Computed values

When FeNi5 (Cmmm) is calculated with r2SCAN+rVV10, the net moment is 1.1 μB per atom. When PuAl3 (Pm-3m) (+3% biaxial strain parallel to (001)) is calculated with mBEEF, the net moment is 0.0 μB per atom. We ran r²SCAN on LaCrH6 (R-3m) (remark: not the ground state) and found that its mean electron mass is 0.47 electron masses. We ran rev-vdW-DF2 on Zr2PtS6 (P-31m) (-1% biaxial strain parallel to (0001)) and found that its onset of strong absorption (10 per μm) is 1.356 eV, its reflectance at 589 nm is 40.54 %, its refractive index at 589 nm is 3.552, its extinction coefficient at 589 nm is 1.782, its refractive index at 193 nm is 1.792 and its extinction coefficient at 193 nm is 1.536.